Computed values

crystal, case, functional, remark, ΔG(separated reactants → reactant complex) at 25 °C [kJ/mol], free-energy barrier from the separated reactants for forming one Si–O bond and cleaving another Si–O bond with 3 hydrogen transfers at 25 °C [kJ/mol], "product-complex free energy at 25 °C, referenced to the free reactants [kJ/mol]"
"wet H3PO4 etching of the Si–O bond in Si(CH3)2–O of the cyclic organosilicate low-k model Si(CH3)2O(SiH2O)2, aqueous", "direct reaction in 1 M etchant without forming an adduct, 3 extra explicit solvent waters", r2SCAN-D4/SMD//B3LYP-D4, this method missed its lab check, 27.4, 93.2, -0.3